We ran BEEF-vdW on Ba2Ag5BiSe6 (C2/m) and found that its electron effective mass m* is 0.47 mₑ.
When Sr4PbTe3Se2 (Cm) is calculated with r2SCAN+rVV10 (remark: doubtful), the electron effective mass m* is 0.20 mₑ.
When ordered NaIn0.5Al0.5Se1.5S0.5 (P1) is calculated with r2SCAN+SOC, the electron effective mass m* is 0.28 mₑ.
When BaBiSe3 (C2/m) is calculated with r²SCAN, the electron effective mass m* is 0.18 mₑ.
When PdHgF6 (R-3) is calculated with r²SCAN, the electron effective mass m* is 2.50 mₑ.
We ran PBEsol on Fr2NbSeICl4 (I4mm) and found that its electron effective mass m* is 2.08 mₑ.
We ran PBEsol on AgZnScSe3 (Cm) and found that its electron effective mass m* is 0.26 mₑ.
When AcSBr (P4/nmm) is calculated with HSE06, the electron effective mass m* is 0.59 mₑ.